With rev-vdW-DF2, we obtain for CH2NH on Si-terminated tetragonal MoSi2(112) (remark: this method missed its lab check on binding energies) a free energy of adsorption with harmonic vibrational contributions at 200 °C and 10 Pa of -0.43 eV, a free energy of adsorption with harmonic vibrational contributions at 300 °C and 10 Pa of -0.16 eV and a free energy of adsorption with harmonic vibrational contributions at 400 °C and 10 Pa of 0.10 eV.
Calculations on Co/Si-terminated CoSi(100) with adsorbed NO with RPBE//rev-vdW-DF2 (remark: the same calculation in rev-vdW-DF2 missed its lab check on binding energies) yield a free energy of adsorption with harmonic vibrational contributions at 200 °C and 10 Pa of -0.89 eV, a free energy of adsorption with harmonic vibrational contributions at 300 °C and 10 Pa of -0.66 eV and a free energy of adsorption with harmonic vibrational contributions at 400 °C and 10 Pa of -0.43 eV.
With optB88-vdW//rev-vdW-DF2, we obtain for SiH2F2 adsorbed on Si/Ti-terminated C54-TiSi2(131) (axes a < b < c) (remark: the same calculation in rev-vdW-DF2 missed its lab check on binding energies; some starts fell apart, so it may be short-lived) a free energy of adsorption with harmonic vibrational contributions at 200 °C and 10 Pa of 0.05 eV, a free energy of adsorption with harmonic vibrational contributions at 300 °C and 10 Pa of 0.31 eV and a free energy of adsorption with harmonic vibrational contributions at 400 °C and 10 Pa of 0.56 eV.
Calculations on Al(CH3)3* on Ru(0001) with optB88-vdW//rev-vdW-DF2 (remark: the same calculation in rev-vdW-DF2 missed its lab check on binding energies; some starts fell apart, so it may be short-lived) yield a free energy of adsorption with harmonic vibrational contributions at 200 °C and 10 Pa of -0.36 eV, a free energy of adsorption with harmonic vibrational contributions at 300 °C and 10 Pa of -0.08 eV and a free energy of adsorption with harmonic vibrational contributions at 400 °C and 10 Pa of 0.21 eV.